Simulation summary

Within HSE06 on r2SCAN geometries, an O atom (bonded to 1 In, 1 Ga and 2 Zn; 3.82 Å from the defect) at interstitial H (charge +1; as a hydroxyl; nearest metals Zn at 2.5 Å, Ga at 2.5 Å, In at 2.6 Å, Zn at 2.6 Å and In at 2.9 Å) in amorphous InGaZnO4 (remark: such values missed their lab check; a learned potential made the glass; includes a lasting rearrangement of the glass) is found to have a ¹⁷O C_Q of 4.52 MHz.